Computed values

## O6Sn2Zr (No. 162)
r2SCAN+D3(BJ) results
theoretical max. energy gap near EF: 4.002 eV
theoretical gap between the highest occupied and lowest unoccupied levels: 4.002 eV

## AgPd4 (No. 71), (110) surface, 9.0 Å thick layer
rev-vdW-DF2 results
electronic DOS in a window of about ±0.2 eV centered on the Fermi energy: 1.835 states/eV per atom

## americium phosphide (No. 225), (110) surface, 8.0 Å thick layer
PBEsol results
net magnetic moment μ: 3.00 μB per atom

## Bi2S3Sb2Se3, atomically thin sheet
HISS results
remark: doubtful
VBM depth below vacuum: 6.04 eV

## AlFe5Ti4 (No. 123)
r2SCAN results
unit-cell edge length a: 2.924 Å
c: 14.54 Å
ρ_calc: 6.648 g/cm^3
mean nearest-neighbour distance: 2.506 Å
shortest nearest-neighbor distance: 2.484 Å

## As2CuZr6 (No. 189), (10-10) surface, 19.2 Å thick layer
HSE06 results
workfunction: 3.59 eV

## IO6PtRb (No. 149), (11-20) surface, 7.8 Å thick layer
PBEsol results
surface energy γ: 0.97 J/m2

## ZrTi2Nb2N5 (I4mm), O substituting for N (next to 5 Ti and 1 Zr), 1 in 25
HSE06 results
electronic DOS in a window of about ±0.4 eV centered on the Fermi energy: 0.315 states/eV per atom

## NbW2 (P-3m1), (10-10) surface, 7.8 Å film
r2SCAN+SOC results
surface energy γ: 3.40 J/m2

## Ga5P2As2Sb (C2), Si substituting for Ga (next to 2 As and 2 P), 1 in 15
r2SCAN results
ΔE_sub: 1.83 eV

## MgSeTe3Zn3 (No. 8), (010) surface, 8.5 Å thick layer
BEEF-vdW results
electron affinity: 3.74 eV

## I5Na4Rb (No. 12), neutral Na self-interstitial (Na_i), 30-atom supercell
r2SCAN+rVV10 results
theoretical max. energy gap near EF: 4.112 eV
theoretical gap between the highest occupied and lowest unoccupied levels: 0.000 eV

## BeCd3S2Te2 (No. 160), neutral Cd on the S site (Cd_S) (next to 1 Be), pure-element reservoirs, 32-atom supercell
PBEsol results
E_f: 3.94 eV

## SrCaAg (C2/m), (001) surface, 14.5 Å film
MS-PBEl results
electronic DOS in a window of about ±0.2 eV centered on the Fermi energy: 0.830 states/eV per atom

## Mo3S2Se6V (No. 6)
r2SCAN-L results
remark: doubtful: it includes the strain energy of another functional's geometry
formation energy from the elements: -0.77 eV atom⁻¹

## Ti4AlC3 (P63/mmc), B substituting for C (site 1 of 2), 5.56% B
r2SCAN results
electronic DOS in a window of about ±0.4 eV centered on the Fermi energy: 0.275 states/eV per atom